Calculated properties

r2SCAN-D4//ωB97X-D3(BJ) run on gaseous GaS, name: gallium monosulfide (remark: not checked against measurements) finished: vertical ionization potential = 9.38 eV, adiabatic ionisation potential (AIP) = 9.20 eV, vertical electron affinity (VEA) = 2.63 eV, VDE (anion) = 2.68 eV
B2GP-PLYP-D3(BJ)//ωB97X-D3(BJ) run on gaseous IF7, name: iodine heptafluoride (remark: not checked against measurements) finished: vertical ionization potential = 13.90 eV, adiabatic ionization potential (cation consists of loosely bound fragments) = 11.78 eV, vertical electron affinity (VEA) = 3.55 eV, AEA = 4.83 eV, VDE (anion) = 5.56 eV
r2SCAN-D4//ωB97X-D3(BJ) run on gaseous AlCl(SMe), name: chloro(methanethiolato)aluminium (remark: not checked against measurements) finished: vertical ionization potential = 8.22 eV, adiabatic ionisation potential (AIP) = 7.35 eV, vertical electron affinity (VEA) = 1.33 eV, AEA = 1.87 eV, VDE (anion) = 2.26 eV
ωB97M-V//ωB97X-D3(BJ) run on gaseous FeBr(CO), name: bromo(carbonyl)iron (remark: not checked against measurements) finished: vertical ionization potential = 8.70 eV, adiabatic ionisation potential (AIP) = 8.02 eV
ωB97M-V//ωB97X-D3(BJ) run on gaseous Ta(NEt)Br3, name: tribromo(ethylimido)tantalum (remark: not checked against measurements) finished: vertical ionization potential = 9.59 eV, adiabatic ionisation potential (AIP) = 9.09 eV, vertical electron affinity (VEA) = 1.12 eV, AEA = 1.47 eV, VDE (anion) = 1.94 eV
r2SCAN-D4//ωB97X-D3(BJ) run on gaseous SiF4(PMe3), name: tetrafluoro(trimethylphosphine)silicon (remark: not checked against measurements) finished: vertical ionization potential = 9.56 eV, adiabatic ionization potential (cation consists of loosely bound fragments) = 7.66 eV
B2GP-PLYP-D3(BJ)//ωB97X-D3(BJ) run on gaseous AlMe(NMe3), name: methyl(trimethylamine)aluminium (remark: not checked against measurements) finished: vertical ionization potential = 6.22 eV, adiabatic ionisation potential (AIP) = 5.85 eV
B2GP-PLYP-D3(BJ)//ωB97X-D3(BJ) run on gaseous ZnEt2(SMe2), name: (dimethyl sulfide)diethylzinc (remark: not checked against measurements) finished: vertical ionization potential = 7.98 eV, adiabatic ionisation potential (AIP) = 7.13 eV
B2GP-PLYP-D3(BJ)//ωB97X-D3(BJ) run on gaseous GaMe(OH)2, name: dihydroxo(methyl)gallium (remark: not checked against measurements) finished: vertical ionization potential = 11.09 eV, adiabatic ionisation potential (AIP) = 9.95 eV, AEA = 0.13 eV, VDE (anion) = 1.14 eV
CCSD(T)//ωB97X-D3(BJ) run on gaseous NEtMe2, name: ethyldimethylamine finished: vertical ionization potential = 8.43 eV, adiabatic ionisation potential (AIP) = 7.69 eV
B2GP-PLYP-D3(BJ)//ωB97X-D3(BJ) run on gaseous PHCl2, name: dichlorophosphine finished: vertical ionization potential = 10.14 eV
CCSD(T)//ωB97X-D3(BJ) run on gaseous F3NO, name: trifluoramine oxide (remark: not checked against measurements) finished: vertical ionization potential = 14.25 eV, adiabatic ionization potential (cation consists of loosely bound fragments) = 12.42 eV, AEA = 2.69 eV, VDE (anion) = 5.18 eV